Computed values

crystal  symmetry  functional  bulk modulus [GPa]
InGeBi  Cm, monoclinic  PET-OMat-S (machine-learned potential)  35
SnIn₂Se  Amm2, orthorhombic  MACE-MPA-0 (machine-learned potential)  29
PbZn₂Ba₂  C2/c, monoclinic  r²SCAN  29
Cd₂GeSe₄  Aem2, orthorhombic  MACE-MPA-0 (machine-learned potential)  25